transition-state theory on rev-vdW-DF2//r2SCAN+rVV10 gives (cyclopentadienyl)tris(dimethylamido)hafnium adsorbed on a full inhibitor layer of (dimethylamino)trimethylsilane (bound by SiMe3(NMe2) + H* → SiC3H9* + C2H7N; 2.8 per nm²) on a-SiO2 (4.1 OH/nm²) (at a gas pressure of 10 Pa, in a 1.45 nm² simulation cell) (remark: not checked against measurements; one patch of a glass that a learned potential made; the slab has a lower form; with estimated vibrations) a common logarithm of the fraction of sites occupied by the intact molecule at equilibrium at 250 °C, disregarding reactions of -11.0.